First-principles data

phonons at Γ and the response to a field (r²SCAN+rVV10) predicts that cubic Al₄AsBi₃ (#215) (temperature: 900, bands: hse06, carriers: electrons, doping: 19) has a low-frequency dielectric constant used as input to AMSET of 15.0 and an effective PO phonon energy ħω_PO of 31 meV.
evGW0 from r²SCAN predicts that orthorhombic AuInTe₂ (#72) has a minimum direct band gap (evGW0) of 1.61 eV.
r²SCAN gives the (011) surface plane of orthorhombic silver metasilicate (Ag₂SiO₃) (#19) an ionization potential (IP) of 5.50 eV.
r²SCAN gives HfTi2Al5 (I4/mmm) a mass density of 5.18 g/cm^3, an energy relative to competing phases of 16 meV/atom, a cohesive energy of 4.69 eV atom⁻¹ and a total DOS at the Fermi energy of 0.53 per eV per atom.